{"formula": "clean W(110) surface", "case": "MoOCl4 adsorbed on a full inhibitor layer of aniline (bound by aniline → C6H6N* + ½ H2; 2.0 per nm²), less one molecule per cell,, 1.48 nm² supercell, gas pressure 10 Pa", "xc": "transition-state theory on r2SCAN+rVV10", "remark": "not checked against measurements; with estimated vibrations", "log10 of the equilibrium fractional coverage by the intact molecule, ignoring reactions (400 °C)": 0.0}